1. α-Al2O3 (surface orientation (0001), no adsorbates), ordered monolayer of C6H6O (R-OH → RO* + H*, R = phenyl, H* on a surface anion), 5.11 molecules/nm², 2 per cell: BEEF-vdW on rev-vdW-DF2 geometries (remark: this kind of calculation missed its lab check; such changes were mostly too negative) change in work function on coating (the step in the vacuum level, with no band bending) 1.63 eV
2. amorphous InGaZnO_x (In/Ga/Zn molar ratio 5/1/6), In atom (bonded to 5 O; 3.32 Å from the defect) at an O vacancy (charge +2; the missing O was bonded to 3 In; nearest metals In at 2.3 Å, In at 2.5 Å, In at 3.0 Å, In at 3.2 Å and In at 3.3 Å): r2SCAN (remark: not checked against measurements; a learned potential made the glass; includes a lasting rearrangement of the glass; without the cell's charged background, about 0.2 eV higher per unit of positive charge; with the core hole its sign may differ) initial-state In 1s binding-energy shift (relative to its element's mean in the defect-free film) 0.10 eV, initial-state In 1s binding-energy shift (relative to the same atom without the defect) 0.00 eV
3. gas-phase dissociative electron attachment e⁻ + GaMe2(CH2tBu) → GaMe(CH2tBu) + CH3⁻: ωB97M-V//ωB97X-D3(BJ) (remark: not checked against measurements) thermochemical threshold energy at 0 K 3.17 eV
4. polar orthorhombic (Pca21) Hf0.5Zr0.5O2 with Sc on 6.25% of the cation sites and compensating vacancies on 1.56% of the O sites, (111) film at +2% biaxial strain, one quasi-random Hf15Zr15Sc2O63 cell, single domain, axis 1 the long one and 3 along the polarization as counted from fluorite: LDA (remark: not checked against measurements) elastic constant C44 76 GPa, elastic constant C55 70 GPa, elastic constant C66 107 GPa
5. Gd-doped layered hexagonal AlN (33.3% of cation sites, layers held flat), film constrained in plane to the (0001) net of the wurtzite phase, equibiaxial strain -1%, alloy modeled by one Al32Gd16N48 SQS: HSE06 on r2SCAN+rVV10 geometries (remark: this method missed its lab check; 4f levels left out) calculated band gap (counting any defect levels) 2.89 eV
6. GaN, Fe in an interstitial position (Fe_i), most stable configuration on the diffusion path: PBEsol (remark: the supercell may bias an open shell's anisotropy; not checked against measurements) lowest principal value of the elastic dipole (positive if it expands the crystal) (charge +2, Fermi level at the valence band top) 15.5 eV, middle principal value of the elastic dipole (positive if it expands the crystal) (charge +2, Fermi level at the valence band top) 18.3 eV, highest principal value of the elastic dipole (positive if it expands the crystal) (charge +2, Fermi level at the valence band top) 18.3 eV
7. reaction CHC(a) → C2(a) + H(a) on IrSi(011), Si termination, b < a < c axis convention: harmonic transition-state theory on r2SCAN+rVV10//rev-vdW-DF2 (remark: the same calculation in rev-vdW-DF2 missed its lab check on barriers) log10 of the forward rate constant in s⁻¹ (200 °C) -8.0, log10 of the forward rate constant in s⁻¹ (300 °C) -4.2, log10 of the forward rate constant in s⁻¹ (400 °C) -1.6, log10 of the backward rate constant in s⁻¹ (300 °C, per site at unit coverages) 2.1
8. bond scission in a free Co(CO)2(NO)(PH3) molecule to form Co(CO)2(PH3) and NO: ωB97M-V//ωB97X-D3(BJ) (remark: not checked against measurements; spin-contaminated) bond dissociation energy at 0 K 1.69 eV